Calculated properties

Within r2SCAN-D4//ωB97X-D3(BJ), the gas-phase ion-pair formation e⁻ + Rh(acac)(C2H4) → Rh(C2H4)⁺ + acac⁻ + e⁻ (acac: acetylacetonato) (remark: not checked against measurements) is found to have a thermochemical threshold energy at 0 K of 8.09 eV.

Within ωB97M-V//ωB97X-D3(BJ), the gas-phase dissociative electron attachment e⁻ + SnCl(OMe) → Sn(OMe)⁻ + Cl (remark: not checked against measurements) is found to have a thermochemical threshold energy at 0 K of 3.29 eV.

the gas-phase dissociative ionization e⁻ + SiH2(SMe) → SiH(SMe) + H⁺ + 2 e⁻ was studied in PBE0-D3(BJ)//ωB97X-D3(BJ) (remark: not checked against measurements), where its thermochemical threshold energy at 0 K equals 15.92 eV.

the gas-phase dissociative electron attachment e⁻ + Y(iPr-fmd)2 → Y(iPr-fmd) + iPr-fmd⁻ (iPr-fmd: N,N'-diisopropylformamidinato) was studied in r2SCAN-D4//ωB97X-D3(BJ) (remark: not checked against measurements), where its thermochemical threshold energy at 0 K equals 2.97 eV.

the gas-phase dissociative ionization e⁻ + CH2(SiMe3)2 → (CH3)3SiCHSi(CH3)3 + H⁺ + 2 e⁻ (parent molecule: bis(trimethylsilyl)methane) was studied in CCSD(T)//ωB97X-D3(BJ) (remark: not checked against measurements), where its thermochemical threshold energy at 0 K equals 17.79 eV.

Within PBE0-D3(BJ)//ωB97X-D3(BJ), the gas-phase dissociative electron attachment e⁻ + GeMe(CF3) → Ge(CF3) + CH3⁻ (remark: not checked against measurements) is found to have a thermochemical threshold energy at 0 K of 2.84 eV.

the gas-phase dissociative electron attachment e⁻ + GeF4(PMe3) → GeF4⁻ + PMe3 was studied in PBE0-D3(BJ)//ωB97X-D3(BJ) (remark: not checked against measurements), where its thermochemical threshold energy at 0 K equals -0.55 eV.

Within PBE0-D3(BJ)//ωB97X-D3(BJ), electron-impact cracking of HfF₂(OH)₂ gas to HfF(OH)₂⁺ + F + 2e⁻ (remark: not checked against measurements) is found to have a thermochemical threshold energy at 0 K of 13.67 eV.

gas-phase dissociative attachment (e + Mo(C₄H₆)(CO) → CO + Mo(C₄H₆)⁻) (ligand: butadiene) was studied in PBE0-D3(BJ)//ωB97X-D3(BJ) (remark: not checked against measurements; a ground state's spin is unsure), where its thermochemical threshold energy at 0 K equals 1.58 eV.

the gas-phase dissociative electron attachment e⁻ + Li(MeCp) → Li + MeCp⁻ was studied in r2SCAN-D4//ωB97X-D3(BJ) (remark: not checked against measurements), where its thermochemical threshold energy at 0 K equals 1.78 eV.

the formation of the BCl₂(PH₃)⁺/Cl⁻ ion pair in electron collisions with free BCl₃(PH₃) molecules was studied in PBE0-D3(BJ)//ωB97X-D3(BJ) (remark: not checked against measurements), where its thermochemical threshold energy at 0 K equals 7.07 eV.

the formation of the NbO(OH)₂⁺/OH⁻ ion pair in electron collisions with free NbO(OH)₃ molecules was studied in ωB97M-V//ωB97X-D3(BJ) (remark: not checked against measurements), where its thermochemical threshold energy at 0 K equals 11.02 eV.

the gas-phase dissociative electron attachment e⁻ + Co(CO)2(NO)(NCMe) → Co(CO)(NO)(NCMe)⁻ + CO (NCMe: acetonitrile) was studied in ωB97M-V//ωB97X-D3(BJ) (remark: not checked against measurements; spin-contaminated), where its thermochemical threshold energy at 0 K equals 0.77 eV.

the gas-phase ion-pair formation e⁻ + SiCpMe3 → SiMe3⁺ + Cp⁻ + e⁻ was studied in B2GP-PLYP-D3(BJ)//ωB97X-D3(BJ) (remark: not checked against measurements), where its thermochemical threshold energy at 0 K equals 7.58 eV.

the gas-phase dissociative ionization e⁻ + PhCN → Ph + CN⁺ + 2 e⁻ (parent molecule: benzonitrile) was studied in B2GP-PLYP-D3(BJ)//ωB97X-D3(BJ) (remark: this method's mean absolute error is over its lab check's limit), where its thermochemical threshold energy at 0 K equals 19.98 eV.

Within ωB97M-V//ωB97X-D3(BJ), the gas-phase dissociative ionization e⁻ + RhCp(CO)(CNMe) → Rh(CO)(CNMe)⁺ + Cp + 2 e⁻ (CNMe: methyl isocyanide) (remark: not checked against measurements; a ground state's spin is unsure) is found to have a thermochemical threshold energy at 0 K of 10.22 eV.